{"compound": "BiLi2RbCl6", "space_group": "R-3, #148", "system": "(11-20)-oriented surface, 9.9 Å thick", "method": "r²SCAN+SOC", "ionization energy [eV]": 7.31}